{"compound": "Si(111)-2×2 with adatoms, otherwise clean", "system": "reaction H* + H* → H2(g) (recombinative desorption) at an adatom and the nearest rest atom (Si-H and Si-H), A = 1.54 nm² per surface cell", "method": "r²SCAN+rVV10", "ZPE correction to Ea [eV]": -0.13, "ZPE(separated products) − ZPE(initial state) [eV]": -0.17}
{"compound": "TiSi", "space_group": "Pnma", "system": "free-standing 1.25 nm thick (001) film, 20 atomic layers, both faces Si/Ti-terminated and cut 1.13 Å above the next Si/Ti layer, 300 K, current along [010]", "method": "RPBE on rescaled r²SCAN geometries", "remark": "not checked against measurements", "ballistic Landauer conductance per width [G₀/nm]": 5.62, "area-normalized ballistic conductance [×10¹⁵ S/m²]": 0.345, "ballistic conductance per area normalized to the bulk value": 1.37, "conductivity relative to bulk at the same constant relaxation time": 0.923}
{"compound": "gaseous MnI(CO)4", "system": "name: tetracarbonyliodomanganese", "method": "r²SCAN-D4//ωB97X-D3(BJ)", "remark": "not checked against measurements; probably a little low, as the bonds to iodine come out too short", "vertical EA [eV]": 2.34, "anion VDE [eV]": 2.83}
{"compound": "InGaZnO4 in the amorphous phase", "system": "O atom (bonded to 2 In and 1 Ga; 3.97 Å from the defect) at interstitial H (charge -1; as H on metal; nearest metals Zn at 1.7 Å, In at 1.8 Å, Zn at 2.8 Å, In at 2.8 Å and Ga at 2.9 Å)", "method": "r2SCAN", "remark": "such values missed their lab check; a learned potential made the glass; usually not the lowest form at this charge", "electric quadrupole coupling constant C_Q of the O-17 nucleus [MHz]": 5.80, "η (EFG)": 0.34}
{"compound": "bare CoSi2(111), ending in a Si-Co-Si trilayer", "system": "inhibitor layer of (dimethylamino)trimethylsilane (bound by SiMe3(NMe2) → SiC5H14N* + H*), 1.10 nm² cell", "method": "RPBE//r²SCAN+rVV10", "remark": "r2SCAN+rVV10 missed its lab check on layers' densities and losses", "saturation uptake per unit area, until sites run out or further molecules gain over 0.6 eV less than the first [molecules per nm²]": 0.9}
{"compound": "amorphous SiOCN with 11% H (modelled as Si40O40N18C10H14)", "system": "reaction Si-O + H2O → Si-OH + H-O of one molecule with one Si-O bond, lowest found in a search over such bonds", "method": "r²SCAN+rVV10", "remark": "this method missed its lab check on reaction energies; the glass is a bond-switching model", "ΔEr with respect to the isolated gas molecule and the empty glass host (exothermic if < 0) [eV]": -1.16}
{"compound": "Mo", "space_group": "Im-3m", "system": "Al migration by the vacancy mechanism, path: the lowest for long-range travel, on Mo's site, paired with a vacancy of Mo", "method": "RPBE", "remark": "a rival form or path lies close; the same calculation in PBEsol missed its lab check", "minimum eigenvalue of ΔPij = Pij(saddle) − ⟨Pij(ground state)⟩, averaged over orientations, P being the elastic dipole tensor (positive for expansion) [eV]": -4.1, "middle eigenvalue of ΔP = P_saddle − ⟨P_ground state⟩, with ⟨ ⟩ the average over orientations (positive for lattice expansion) [eV]": 0.8, "ΔP_max, largest principal elastic dipole of the transition state after subtracting the orientation-averaged ground-state dipole (positive for dilatation of the crystal) [eV]": 2.7}
{"compound": "BBr3 + N2H4 → BBr2NHNH2 + HBr (gas-phase protonolysis)", "method": "transition-state theory with Eckart tunneling on PW6B95-D3(BJ)//ωB97X-D3(BJ)", "remark": "the same calculation in ωB97M-V missed its lab check on rates; overstated, as the saddle lies below the reactants", "log10 rate constant (cm3 molecule-1 s-1, 100 °C, high-P limit)": -12.6, "log10 rate constant (cm3 molecule-1 s-1, 200 °C, high-P limit)": -12.9, "log10 rate constant (cm3 molecule-1 s-1, 300 °C, high-P limit)": -13.1, "log10 rate constant (cm3 molecule-1 s-1, 400 °C, high-P limit)": -13.2}
{"compound": "In-Ga-O in the amorphous phase (In:Ga at. ratio 2:1)", "system": "O atom (bonded to 2 In and 1 Ga; 3.82 Å from the defect) at interstitial H (charge -1; as a hydroxyl; nearest metals Ga at 2.4 Å, In at 2.6 Å, In at 2.6 Å, Ga at 2.8 Å and In at 2.9 Å)", "method": "r2SCAN", "remark": "not checked against measurements; a learned potential made the glass; metals trap two of the electrons, and in HSE06 such forms are almost never as stable as charge +1; without the cell's charged background, about 0.2 eV higher per unit of positive charge; with the core hole its sign may differ", "initial-state O 1s binding energy relative to the average for oxygen in the defect-free film [eV]": 0.06, "O 1s binding energy shift in the initial-state approximation, relative to the same atom without the defect [eV]": 0.12}
{"compound": "S/Cu(111) with 9.1 S atoms nm⁻² adsorbed on the originally clean surface", "system": "reaction S(g) → S(surface), surface area of 0.66 nm² per cell", "method": "rev-vdW-DF2//r²SCAN+rVV10", "remark": "r2SCAN+rVV10 missed its lab check; a rebuilt layer, which a real surface needn't reach", "mean energy change of the reaction on going from zero to this coverage [eV]": -4.11}
{"compound": "the reaction CH3N(CH2)NH2* + O* → CH3N(CH)NH2* + OH* on Ru(0001)", "method": "rev-vdW-DF2", "r(C···H) of the scissile bond in the transition structure [Å]": 1.53, "hydrogen-oxygen distance in the activated complex (bond being formed) [Å]": 1.28, "magnitude of the TS imaginary frequency with the slab atoms held fixed [cm-1]": 1549, "net Bader charge of the adsorbate at the transition state [e]": -0.92, "ZPE correction to the forward barrier [eV]": -0.18}
{"compound": "Si(OH)F-Si bond cleavage on model Si(100) (edge of a Si10 cage, H caps, etching species: HF, solvent: water)", "system": "with 3 extra explicit water molecules and 1 M etchant, via an associative route", "method": "r²SCAN-D4/SMD//B3LYP-D4", "remark": "this method missed its lab check", "effective activation Gibbs energy at 25 °C (maximum rise above the lowest preceding minimum, reactants included) [kJ mol⁻¹]": 53.0, "base-10 logarithm of the per-bond Eyring rate in s⁻¹ at 25 °C and an etchant concentration of 1 mol L⁻¹": 3.5}
{"compound": "a-SiO2 (4.1 OH/nm²)", "system": "reaction [C4H10O2Si]H* + Hf(NMe2)4 → [C4H10O2Si]Hf(NMe2)3* + HNMe2 (Hf(NMe2)4 = tetrakis(dimethylamido)hafnium) at a full inhibitor layer of butyltrihydroxysilane (bound by Si(nBu)(OH)3 + H* → SiC4H11O2* + H2O; 2.8 per nm²), less one molecule per cell,, 1.45 nm² surface unit cell, gas-phase pressure of 10 Pa", "method": "transition-state theory on rev-vdW-DF2//r²SCAN+rVV10", "remark": "not checked against measurements; from a constrained structure, not a true saddle; one patch of a glass that a learned potential made; the slab has a lower form; with estimated vibrations", "base-10 logarithm of the unimolecular rate constant from the adsorbed state in s⁻¹ at 250 °C": 12.6}
{"compound": "As2Se3", "space_group": "C2/m", "system": "interstitial Ru", "method": "r²SCAN+rVV10", "closest ruthenium–arsenic distance, charge state +2 [Å]": 2.35, "closest ruthenium–arsenic distance, charge state 0 [Å]": 2.40}
{"compound": "gas-phase dissociation ZnEt(NHMe) → ZnEt + NHMe", "method": "CCSD(T)//ωB97X-D3(BJ)", "remark": "not checked against measurements", "0 K bond dissociation energy [eV]": 3.35}
{"compound": "diamond-cubic Ge", "space_group": "Fd-3m", "system": "O_Ge center, at the measured lattice, charge 0, atom: Ge with 1 O at 1.85 Å and 3 Ge at 2.44 to 2.56 Å, 1.9 Å from the defect", "method": "r²SCAN ΔSCF", "remark": "such values missed their lab check; one k-point can split like atoms by about 0.3 eV", "Ge 2p initial-state CLS vs. defect-free bulk [eV]": 0.31, "final-state term of the Ge 2p CLS (referenced to the defect-free bulk) [eV]": 0.20}
{"compound": "gas-phase ion-pair formation e⁻ + Nb(NtBu) → Nb⁻ + NtBu⁺ (rearranged) + e⁻", "method": "CCSD(T)//ωB97X-D3(BJ)", "remark": "not checked against measurements; some of this molecule's thresholds have a large triples correction; an atom's spin-orbit lowering may be too small", "0 K thermochemical limit for the reaction [eV]": 10.83}
{"compound": "gas-phase dissociative electron attachment e⁻ + BMe2(NHMe) → BMe2 + NHMe⁻", "method": "r²SCAN-D4//ωB97X-D3(BJ)", "remark": "not checked against measurements", "0 K thermochemical limit for the reaction [eV]": 4.96}
{"compound": "wurtzite Al0.333Ga0.667N, 180° domain wall, (10-10) wall plane", "system": "zigzag-type IDB*, one random solid-solution snapshot, N = 216 sites", "method": "HSE06 on r²SCAN+rVV10 geometries", "remark": "not checked against measurements", "DW energy [mJ/m²]": 307, "mean barrier for sideways motion of the flat domain wall by one step [mJ/m²]": 561}
{"compound": "a-HfO2 (6.7 OH/nm²)", "system": "reaction O-H* + HfCp(NMe2)3 → O-Hf(NMe2)3* + CpH (HfCp(NMe2)3 = (cyclopentadienyl)tris(dimethylamido)hafnium), 1.19 nm² surface unit cell, gas-phase pressure of 10 Pa", "method": "transition-state theory on HSE06-D3(BJ)//r²SCAN+rVV10", "remark": "r2SCAN+rVV10 missed its lab check on sticking probabilities; a higher saddle may lie on the way; crowded by its periodic images; includes a rearrangement of the surface; one patch of a glass that a learned potential made; other bonds change too; with estimated vibrations", "log₁₀ of the net reaction rate per surface site (s⁻¹) at 150 °C, side reactions ignored": -0.9, "log₁₀ of the net reaction rate per surface site (s⁻¹) at 250 °C, side reactions ignored": -1.5, "log₁₀ of the net reaction rate per surface site (s⁻¹) at 350 °C, side reactions ignored": -2.4, "log₁₀ of the net reaction rate per surface site (s⁻¹) at 450 °C, side reactions ignored": -3.0}
{"compound": "the gas-phase dissociative ionization e⁻ + SiCl2(OH) → SiCl2⁺ + OH + 2 e⁻", "method": "CCSD(T)//ωB97X-D3(BJ)", "remark": "not checked against measurements", "0 K thermochemical limit for the reaction [eV]": 13.17}
{"compound": "TiO2:In,Mo (rutile, 2 In_Ti + 1 Mo_Ti in 8 f.u.)", "system": "energetically preferred among the configurations studied, no residual stress, space group No. 44 (Imm2), a ≤ b (ideal rutile host axes), monodomain at 0 K with strain held fixed", "method": "PBEsol", "remark": "the same calculation in r2SCAN+rVV10 missed its lab check; the cell is polar, so this may be a frozen ferroelectric's response; undoped rutile TiO2 comes out much too soft", "smallest principal static dielectric constant εs,min": 19.4, "intermediate principal static dielectric constant": 55.7, "static dielectric constant εs (largest principal component)": 138}
{"compound": "a-Si3N4 with 4.3 NH2/nm² and 4.3 NH/nm²", "system": "reaction [CHO2]* + Mo(CO)6 → [CHO2]Mo(CO)5* + CO at a full inhibitor layer of HCOOH (bound by HCOOH + NH2* → CHO2* + NH3; 4.3 per nm²), A = 1.16 nm² per cell", "method": "ωB97M-V//r²SCAN+rVV10", "remark": "not checked against measurements; its edge-sharing tetrahedra may be unusually reactive; one patch of a glass that a learned potential made; the slab has a lower form", "ΔE_rxn (separated reactants → adsorbed products) [eV]": 0.12}
{"compound": "unimolecular decomposition SiHBr2⁻ → H⁻ + SiBr2 in vacuum", "method": "ωB97M-V//ωB97X-D3(BJ)", "remark": "not checked against measurements", "dissociation energy at 0 K [eV]": 3.77}